MgPtCuIn$_3$ in No. 5
functional: PBE
density: 8.66 g/cm³
cohesive energy per atom: 3.20 eV per atom
density of states at the Fermi level: 0.36 per eV per atom

Lu$_4$FeI$_4$ in No. 72
functional: r2SCAN+rVV10
density: 6.90 g/cm³
energy above the convex hull of competing phases: 8 meV per atom
cohesive energy per atom: 4.16 eV per atom

CsV$_3$Te$_3$ in No. 2
functional: r2SCAN+rVV10
density: 5.49 g/cm³
cohesive energy per atom: 4.03 eV per atom

CsLaF4 in P4/mmm
functional: r2SCAN+rVV10
density: 4.96 g/cm³
cohesive energy per atom: 5.43 eV per atom

Nb$_5$Cu$_4$Si$_4$ in No. 87
functional: PBE
density: 7.29 g/cm³
energy above the convex hull of competing phases: -53 meV per atom
cohesive energy per atom: 5.68 eV per atom
density of states at the Fermi level: 0.31 per eV per atom

TaNF in No. 9
functional: r²SCAN
density: 9.12 g/cm³
energy above the convex hull of competing phases: -1 meV per atom
cohesive energy per atom: 6.72 eV per atom

K$_2$CuPd$_2$O$_4$ in No. 8
functional: r²SCAN
density: 5.72 g/cm³
energy above the convex hull of competing phases: 58 meV per atom
cohesive energy per atom: 3.73 eV per atom

TaRh$_2$Zn in No. 139
functional: r²SCAN
density: 12.94 g/cm³
cohesive energy per atom: 5.73 eV per atom
density of states at the Fermi level: 0.28 per eV per atom